DFT results

We ran RPBE//r²SCAN+rVV10 on the reaction SiH3CH3(g) → SiH2CH3* + H* (dissociative adsorption) at the two atoms of one dimer (bare Ge and bare Ge) on otherwise Cl-saturated Ge(001)(2×1) (A = 2.56 nm² per surface cell) (remark: not checked against measurements) and found that its reactant adsorption energy (negative if bound) is 0.03 eV and its energy change on going from the separated reactants to the product is -0.83 eV.
When a Si₂Ge≡Si• centre near the HfO2/SiO2/Si0.75Ge0.25(001) interface, Si0.75Ge0.25 pseudomorphically strained to Si (0.5 Å from interface 1 into the Si0.75Ge0.25, whose upper (001) face abuts SiO2) is calculated with hybrid DFT (HSE06) (remark: one site in one model; this method failed its lab check on Si and SiC), the defect transition level (0/-1) above EV of Si0.75Ge0.25 is 0.57 eV, the (0/-1) charge transition level below the CBM of Si0.75Ge0.25 is 0.34 eV, the ε(0/-1) − E_VBM, a-SiO2 is 4.79 eV, the (0/-1) charge transition level below the CBM of amorphous SiO2 is 2.69 eV, the ε(0/-1) − E_VBM, a-HfO2 is 4.02 eV and the (0/-1) charge transition level below the CBM of amorphous HfO2 is 1.53 eV.
We ran r²SCAN on r²SCAN+rVV10 geometries on intact adsorbed butanal on (101)-oriented α-cristobalite SiO2 with a single-silanol surface concentration of 4.9 × 10¹⁴ cm⁻² (surface concentration Γ = 0.61 nm⁻²) (remark: at best metastable, as a reacted form is lower) and found that its change in the vacuum energy level from the adsorbate-free to the adsorbate-covered surface is -0.46 eV.
When a surface Al atom (bonded to 3 O, and to O of the adsorbate; 0.5 Å above the adsorbate-free surface's top heavy atom) beside intact adsorbed hexafluoroacetylacetone (enol) on clean α-Al2O3(0001) slab (surface concentration Γ = 0.73 nm⁻²) is calculated with HSE06 ΔSCF on r²SCAN+rVV10 geometries (remark: its lab check passed, but had no case like this; at best metastable, as a reacted form is lower; a bond of the surface opens), the ΔBE(Al 2p3/2) vs. the substrate peak is 0.39 eV.
We ran ωB97X-D3(BJ) on the product complex of the gas-phase protolysis Rh(acac)(cod) + HI → Rh(cod)I + Hacac (singlet; Hacac: acetylacetone (enol), acac: acetylacetonate, cod: 1,5-cyclooctadiene) and found that its H-O internuclear distance for the bond formed in going from reactants to products is 1.00 Å and its hydrogen-oxygen bond order from Mayer analysis for the bond that the reaction forms is 0.90.
We ran DFT (PBEsol) on Mo-site Y impurity at the screw dislocation (b = 1/2⟨111⟩) in Mo in Im-3m, No. 229 (1/2⟨111⟩ dislocation, line along ⟨111⟩, one defect every 8.1 Å along the dislocation) and found that its distance between Y and its closest neighboring atom at the core is 2.75 Å, its Löwdin charge on Y at the dislocation core is -0.44 e, its separation between the most favourable binding site and the centre of the dislocation core is 1.5 Å and its ΔV/V (Voronoi) of its most favorable site in the clean core is 3.3 %.
When substitutional vanadium on the gallium site in ZnInGaO4 in R3m, No. 160 is calculated with DD-RSH-CAM (remark: this method missed its lab check on levels), the 0–0 transition energy for hole capture starting from charge state 0 is 2.82 eV, the reorganization energy for hole capture by the q = 0 defect is 1.28 eV, the average phonon energy for hole capture in charge state 0 is 76 meV, the lower limit of the Huang-Rhys parameter for hole capture at q = 0 is 16.8, the classical hole capture barrier (q = 0) is 0.46 eV and the vertical emission energy for radiative hole capture by the 0 state is 1.54 eV.
We ran r²SCAN + transition-state theory on oxygen vacancy in amorphous Ga–Zn–O (Ga:Zn = 1:2) (model 5 (156 atoms/cell)) (remark: a learned potential made the glass; not checked against measurements) and found that its Ea of defect diffusion in charge state +2, 100–400 °C is 1.49 eV and its log10 of the frequency factor D0 for diffusion in cm²/s, charge +2, 100–400 °C is 0.4.
When the gas-phase reaction AlCl2(NHiPr) → AlHCl2 + HN=CMe2 is calculated with transition-state theory on ωB97M-V//PBE0-D3(BJ) (remark: not checked against measurements; the saddle lies below the separated products), the log10 of the high-pressure-limit rate constant in s⁻¹ at 200 °C is -1.4, the log10 of the high-pressure-limit rate constant in s⁻¹ at 300 °C is 1.1 and the log10 of the high-pressure-limit rate constant in s⁻¹ at 400 °C is 3.0.
We ran B2GP-PLYP-D3(BJ)//ωB97X-D3(BJ) on the gas-phase dissociation CoCp(CO) → Co(CO) + Cp (remark: not checked against measurements) and found that its ΔE_diss(0 K) is 4.08 eV.
When the reaction TiCpCl3(g) + 3 Al(CH3)3(g) → TiAl(s) + AlCp(g) + AlCl3(g) + 9/4 C2H4(g) + 9/2 CH4(g) is calculated with r²SCAN+rVV10//rev-vdW-DF2 (remark: this method missed its lab check, putting depositions too far uphill), the ΔE_elec of reaction is 1.49 eV, the ΔrG at 200 °C, pi = 1 bar for every gas is -0.69 eV, the ΔrG at 300 °C, pi = 1 bar for every gas is -1.14 eV and the ΔrG at 400 °C, pi = 1 bar for every gas is -1.56 eV.
We ran r²SCAN molecular dynamics on one impact of a neutral 15 eV He atom on uncovered W(100) substrate (incident along the normal, on a line that passes 1.18 Å from W at the top and 1.37 Å from W 1.5 Å below the top, slab at 0 K) (remark: not checked against measurements; one trajectory, not a mean) and found that its relaxed depth of the He that stays (below the host's highest atom, negative above it) is 2.0 Å, its distance from the He that stays to the nearest W atom (after relaxing) is 1.70 Å, its number of the slab's bonds left broken (between the atoms that remain, after relaxing) is 1 and its number of new bonds in the slab (between the atoms that remain, after relaxing) is 0.00.
When the gas-phase conversion of TaI5 to Ta(HCOO)I4 via protonolysis by HCOOH with release of HI is calculated with PBE0-D3(BJ)//ωB97X-D3(BJ) (remark: the same calculation in ωB97M-V missed its lab check on transition metals' reaction enthalpies), the enthalpy change of the reaction at 298 K is -10.7 kJ/mol.
When an O atom (bonded to 4 In; 3.69 Å from the defect) at interstitial H (charge -1; as H on metal; nearest metals In at 1.8 Å, In at 2.0 Å, In at 2.2 Å, In at 3.0 Å and In at 3.4 Å) in a-In2O3 is calculated with HSE06 on r²SCAN geometries (remark: such values missed their lab check; a learned potential made the glass; usually not the lowest form at this charge; includes a lasting rearrangement of the glass), the C_Q (e²qQ/h) of ¹⁷O is 1.46 MHz.
When wurtzite-structure AlN with an overall cation-site Y fraction of 8.33% and the dopants filling adjacent cation layers along c in turn (Al44Y4N48 supercell, cell shape and volume relaxed to zero stress) is calculated with DFT (PBEsol) (remark: not checked against measurements), the lattice constant a is 3.167 Å and the c-axis lattice constant is 5.056 Å.
We ran rev-vdW-DF2 on CH2C(O)CHCO adsorbed on Co(0001) and found that its d(C_ads–Co_surf), shortest is 1.99 Å, its d(O_ads–Co_surf), shortest is 1.97 Å, its maximum C-H bond length within the adsorbate is 1.11 Å, its max. C-C bond length (adsorbate) is 1.46 Å and its maximum C-O bond length within the adsorbate is 1.36 Å.
When the reaction 2 Bi (top layer) → Bi2(g) + a dimer vacancy (desorption of a group V dimer) at the two atoms of one dimer (bare Bi and bare Bi) on clean Si(001)-(2×1) with a top layer of Bi (A = 2.36 nm² per surface cell) is calculated with r²SCAN+rVV10 (remark: not checked against measurements; for the first to leave a perfect terrace), the overall reaction energy, products separated is 3.80 eV.
When brookite-type TiO2 in which tin replaces 1 of the titanium atoms in 16 formula units (fully relaxed) is calculated with HSE06 on r²SCAN+rVV10 geometries (remark: the same calculation in r2SCAN+rVV10 missed its lab check; these methods wrongly put other TiO2 phases below rutile; the brookite cell's phonons weren't tested), the energy relative to rutile is -31.5 meV per formula unit.
We ran HSE06-D3(BJ)//r²SCAN+rVV10 on the reaction [C2H4S2]H* + HfCl4 → [C2H4S2]HfCl3* + HCl at a full inhibitor layer of 1,2-ethanedithiol (bound by ethanedithiol + NH2* → C2H5S2* + NH3; 3.4 per nm²), less one molecule per cell, on amorphous Si3N4 with 4.3 NH2 and 4.3 NH per 100 Å² of surface (A = 1.16 nm² per cell) (remark: not checked against measurements; a lower path may exist; its edge-sharing tetrahedra may be unusually reactive; one patch of a glass that a learned potential made; the reference layer relaxed to a lower form; the slab has a lower form) and found that its ΔE‡ relative to the separated reactants is 0.10 eV and its activation energy from the adsorbed state is 1.65 eV.
We ran DFT-LDA on Ge:ZrO2 in the antipolar Pbca phase, 6.25 cation% Ge (lattice-matched to the polar phase's (111) plane under +3% biaxial strain, own minimum-energy orientation, cation disorder from a single Zr30Ge2O64 SQS) (remark: not checked against measurements) and found that its calculated Eg (counting any defect levels) is 3.19 eV.
We ran DFT (r2SCAN) on wurtzite Al0.67Sc0.33N with Mg on 2.08% of the cation sites and Ti on 2.08% of the cation sites (stress-free, one quasi-random Al30Sc16TiMgN48 cell) and found that its longitudinal wave velocity along the c axis at constant electric displacement is 8.69 km/s.
We ran PBEsol ΔSCF on r²SCAN+rVV10 geometries on a C atom (bonded to 3 H and C) of intact adsorbed EtSH on clean (010) face of orthorhombic NiSi (Pnma, shortest axis b) (surface concentration Γ = 0.89 nm⁻²) (remark: its lab check passed, but had no case like this; the thin slab distorts; the surface is metastable, as it has a lower form; at best metastable, as a reacted form is lower; the hole is probably overscreened in this small cell) and found that its C 1s XPS peak position on a Fermi-referenced binding-energy scale calibrated with one measured line is 285.10 eV.
We ran ωB97X-D3(BJ) on an intermediate of the gas-phase ligand exchange HfF4 + AlH3 → HfHF3 + AlH2F (singlet, with both the old and the new bonds) and found that its length of the Hf–F bond that is cleaved in the reaction is 2.09 Å, its Hf-F Mayer bond order (bond broken by the reaction) is 0.50, its length of the Al–H bond that is cleaved in the reaction is 1.69 Å, its Al-H Mayer bond order (bond broken by the reaction) is 0.53, its Hf-H internuclear distance for the bond formed in going from reactants to products is 2.07 Å and its hafnium-hydrogen bond order from Mayer analysis for the bond that the reaction forms is 0.41.
We ran DFT (r2SCAN) on an O atom (neighbours In at 2.10 Å (which has 5 O), In at 2.16 Å (5 O), In at 2.22 Å (6 O); 3.62 Å from the defect) at an O vacancy holding one H (charge -1; as H on metal; the missing O was bonded to 3 In and 1 Ga; nearest metals In at 2.0 Å, Ga at 2.1 Å, In at 2.5 Å, In at 3.3 Å and In at 3.6 Å) in a-In-Ga-O (cation ratio In:Ga = 3:1) (remark: such values missed their lab check; a learned potential made the glass; it may ionize in a larger cell; metals trap two of the electrons, and in HSE06 such forms are almost never as stable as charge +1; includes a lasting rearrangement of the glass) and found that its C_Q (e²qQ/h) of ¹⁷O is 2.91 MHz and its EFG asymmetry parameter η is 0.64.
We ran DFT (r2SCAN) on the (Va_O + Si_La) complex in A-La2O3 (most stable geometry for each charge state) (remark: not checked against measurements) and found that its Ω_rel for q = +2 with EF at the valence-band maximum is -0.5 Å^3 and its relaxation volume of the defect with charge +2, electron chemical potential at the CBM is 0.1 Å^3.
We ran PBEsol ΔSCF on r²SCAN geometries on the mean line of the regular Ti atoms inside the electrode in a stack of metal-insulator-metal stack (monoclinic HfO2(001), Ti3AlC(001) electrodes) (remark: one small model of the interface) and found that its Fermi-level-referenced Ti 2p3/2 binding energy (calibrated with one measured line) is 454.59 eV.
When perovskite SrTiO3 with 3 Ba for Sr in 4 formula units (lowest arrangement found, stress-free, space group Pm, pseudocubic axes a ≤ b ≤ c) is calculated with DFT-LDA (remark: not checked against measurements; a lower form of the perovskite cell exists; omits the quantum motion that keeps real SrTiO3 non-polar; includes local shifts around the defects), the mean Ti polar displacement along the a axis is 0.050 Å, the site-averaged Ti polar displacement δb is 0.069 Å and the average polar displacement of Ti along c is 0.069 Å.
When the gas-phase reaction HfCp2Cl2 + HOSiH2OSiH2OH → Hf(OSiH2OSiH2OH)CpCl2 + CpH (path: direct proton transfer from the second OH; second reactant: a molecular model of a pair of neighbouring silanols; surface modeled: silica) is calculated with ωB97X-D3(BJ), the TS entropy at 298 K and 1 bar relative to separated reactants (singlet pathway, step 1 of 2) is -225.1 J/(mol K) and the ZPE(TS) − ΣZPE(separated reactants) for step 1 of 2 on the singlet path is -9.7 kJ/mol.
When CH3C(CH2)NCHC adsorbate on NiSi2(111), Si-terminated is calculated with rev-vdW-DF2, the net Bader charge of the adsorbate is -1.77 e, the change in work function due to adsorption of one adsorbate per 1.15 nm² is -0.94 eV and the highest-frequency harmonic mode of the adsorbate is 3043 cm⁻¹.
We ran a collision-limit estimate on r²SCAN-D4//PBE0-D3(BJ) on the gas-phase reaction [V(SH)4]2 → 2 V(SH)4 (remark: not checked against measurements; a ground state's spin is unsure) and found that its log10(k∞,max/s⁻¹) at 200 °C is 12.7.
We ran PBE0-D3(BJ)//ωB97X-D3(BJ) on the gas-phase dissociative ionization e⁻ + TiMeF2 → TiMeF⁺ + F + 2 e⁻ (remark: not checked against measurements) and found that its thermochemical threshold at 0 K is 13.52 eV.
We ran harmonic transition-state theory on RPBE//rev-vdW-DF2 on CH3CH(a) → CH2CH(a) + H(a) on the Ru(10-11) facet and found that its log₁₀ of the forward rate constant kf (s⁻¹) at 200 °C is 7.8, its log₁₀ of the forward rate constant kf (s⁻¹) at 300 °C is 8.6, its log₁₀ of the forward rate constant kf (s⁻¹) at 400 °C is 9.2 and its log10 of the backward rate constant in site⁻¹ s⁻¹ at 300 °C and unit coverages is 7.8.